compound  space group  system  method  remark  CBM depth below vacuum [eV]
(11-20) trigonal BiGaTeO₆ surface  P312  5.2 Å film  HSEsol+SOC  -  4.5
HfPt4S4Se6  Cm  sheet, 2 layers  rVV10  doubtful  5.1
TlHF₂  -  (100) slab, about 9 Å thick (on the ordered crystal's own axes), with Cl for the outermost F  HSE06  -  4.3
Gd3CuO6  P-1  (110) surface, 11.8 Å film  HSE06  doubtful: the cells may differ in a second way, such as a distortion that only some of them made, so their differences needn't come from the stated change  4.5
In₃GaSe₃S  -  zinc substituting for gallium in a sheet, 1 in 4  HSE06  doubtful  5.4
(11-20) hexagonal SrAuAs surface  P-6m2  4.4 Å film  HSE06  doubtful: this k-mesh is coarse for a metal  2.8
scandium bromide (ScBr₃)  -  selenium substituting for bromine in a sheet, 4.17% Se  r²SCAN+D3(BJ)-ATM  -  6.0
monoclinic WMo₄Se₁₀  Cm  atomically thin sheet, 1 layer  HSE06+D3(BJ)  -  3.8
(100) tetragonal Cs₂PdHgCl₆ surface  I4/mmm  3.7 Å film  optB88-vdW  -  4.0
(001) perovskite sodium iron trifluoride surface  -  8.1 Å film  r2SCAN  -  2.8
orthorhombic MoSSe  Pmma  atomically thin sheet, 1 layer  r²SCAN+rVV10  -  4.1
aluminum monotelluride (AlTe)  -  atomically thin sheet  revTPSS  -  3.1